PBEsol+D3(BJ) gives Sn substituting for Ge (site 2 of 6) in SiGe (P3m1) (1 in 18) (remark: doubtful: it includes the strain energy of another functional's geometry) a substitution energy E_sub of 0.38 eV.
DFT (r2SCAN) predicts that a neutral Li-on-Sn antisite defect in AgLi2Sn (Fm-3m) (32-atom host supercell, chemical potentials taken from the elemental phases) has a defect formation energy of 0.48 eV.